Simulation summary

r2SCAN+rVV10 predicts that the band of the Ge-H stretch of GeH bonded to three Ge (3 modes per cell) at the reacting site after the step H2S(g) → SH* + H* (at two bonded surface atoms (bare Ge and bare Ge)) on H-terminated Ge(110) (apart from the reaction site) (in-plane cell area of 1.4 nm²) (remark: the product may have lower forms) has a mean internuclear distance r of the bonds taking part in the stretch of 1.542 Å and an interatomic force constant along the bond axis, from the Cartesian Hessian of 14.9 eV/Å².
r2SCAN+rVV10 predicts that polar o-Hf0.5Zr0.5O2 with 3.12% of the cations replaced by Mg and 1.56% of the O sites left vacant as compensation (biaxially strained (+2%) (111) film, single Zr16Hf15MgO63 SQS, coherent polarization reversal, O-crossing path through Pbcm (cation planes traversed)) (remark: this method missed its lab check; real films switch at far lower fields) has an intrinsic coercive field for forward switching, from the steepest slope of the energy path of 17.0 MV/cm and an intrinsic E_c from the steepest slope of the path (backward) of 15.9 MV/cm.
harmonic transition-state theory on RPBE//rev-vdW-DF2 predicts that isomerization of the cyclic adsorbate cyclo[CH(O)CHCHCHCH]* to ring-opened CHCHCHCHCHO* on Rh(111) has a log10 k_f(200 °C) in s⁻¹ of 6.4, a log10 k_f(300 °C) in s⁻¹ of 7.6, a log10 k_f(400 °C) in s⁻¹ of 8.5 and a log10 of the reverse rate coefficient in s⁻¹ at 300 °C of 4.5.
r2SCAN on HSE06 geometries predicts that a vacancy of O next to a vacancy of Sn in rutile SnO2 (space group P42/mnm) (charge -1, spin 1/2, about C1 symmetry, nucleus: O with 2 Sn at 2.07 to 2.09 Å, with the most spin) (remark: in a test radical the isotropic part was over 25% off the all-electron value) has an isotropic ¹⁷O hyperfine constant A_iso of -101 MHz and an anisotropic ¹⁷O hyperfine coupling constant b (A∥ = a + 2b) of -126 MHz.